Simulation summary

| formula | symmetry | method | remark | magnetic moment per atom [μB per atom] |
|---|---|---|---|---|
| Cu16Mo8O31S | P1, No. 1 | r2SCANh | - | 0.00 |
| CaCuF4 (calcium copper fluoride) | I4/mcm, No. 140 | HSE06 | the magnetic order is undecided | 0.00 |
| SrZrN2 (strontium zirconium nitride) | R-3m, No. 166 | r²SCAN | - | 0.00 |
| MgTi4Co5 intermetallic | R-3m, No. 166 | r2SCAN+rVV10 | - | 0.30 |
| Tb5Cu2Bi | I4/mcm | r²SCAN | 4f moments left out | 0.00 |
| LaZr4N5 (lanthanum zirconium nitride) | I4/m, No. 87 | r²SCAN | - | 0.00 |
| β-TaON | P21/c | r²SCAN | - | 0.00 |
| AlBaCaClO3 | P4/nmm, No. 129 | r²SCAN | - | 0.00 |
| indium(II) telluride (InTe) | P63/mmc, No. 194 | HSE06+D3 | - | 0.00 |
| Ti3CrAl2 | Cmmm | r²SCAN | - | 0.00 |
| Sc3Sb2Te | P-3m1 | r²SCAN | - | 0.00 |
| SiTe3 | Pnma | r2SCAN+rVV10 | - | 0.00 |